Calculated properties

When FeNi6B3 (space group P63mc) is calculated with PBEsol, the bulk modulus K is 247 GPa.